- Zr$_5$Rh$_3$ (P6$_3$/mcm, #193): r2SCAN zirconium 4d occupation number per atom 3.0, occupied Zr 4d band centre relative to E$_F$ -2.17 eV, rhodium 4d occupation number per atom 8.3, occupied Rh 4d band centre relative to E$_F$ -3.16 eV
- C12H12Cl2N2O3 (P-1): r2SCAN+rVV10 shifted to the HSE06 gap index of refraction at 589 nm along a principal axis tilted 48° from b 1.54, refractive index at 589 nm for light polarized at 40° to a 1.81, index of refraction at 589 nm for light polarized 20° from the c-axis 2.46
- Ca$_3$Hf$_2$TiAs$_6$ (C2/m, #12): r2SCAN average interband dielectric loss factor ε″ over the 800–2500 nm band 13
- HfTaN (P3m1, #156): r2SCAN real part of the dielectric function at 633 nm 2.3, absorptive part ε$_2$ of the complex permittivity for 633 nm light 20
- strontium hafnate (P4mm, #99): r2SCAN shifted to the HSE06 gap RI (long-wavelength limit) 1.95, clamped-ion dielectric permittivity ε(∞) 3.78, index of refraction at 589 nm 1.98, birefringence in the long-wavelength limit 0.000, birefringence at 589 nm 0.000, Abbe number V$_d$ 43
- Tl$_3$SrZn$_2$F$_9$ (P-3m1, #164): r2SCAN volume per atom 16 Å3/atom
- VCo$_5$Ga$_4$ (P4/mmm, #123): r2SCAN ρλ along the worst axis 34.5 ×10⁻¹⁶ Ω m²
- CsRb$_4$CuP$_2$ (P6$_3$/mmc, #194): r2SCAN+rVV10 energy above hull (E$_{hull}$) 0.0 meV/atom, cohesive energy E$_c$ 2.29 eV per atom, crystallographic density D$_x$ 3.55 g/cm^3
- YbRh2Si2 (I4/mmm): r2SCAN net magnetic moment μ 0.0 μB/atom
- Zn$_2$CoPoO$_6$ (C2/c, #15): r2SCAN+U average spin moment per Co atom including induced moments 3 μB
- Sn6Sb2AsTe3 (C2/m): r2SCAN+rVV10 formation enthalpy -0.1 eV per atom
- ordered Ti$_2$Ga$_{0.5}$Al$_{0.5}$ (C2/m, #12): r2SCAN elastic tensor component C$_{11}$ 181 GPa, elastic tensor component C$_{12}$ 110 GPa, elastic tensor component C$_{13}$ 65.7 GPa, elastic tensor component C$_{22}$ 172 GPa, elastic tensor component C$_{23}$ 98.1 GPa, elastic tensor component C$_{33}$ 211 GPa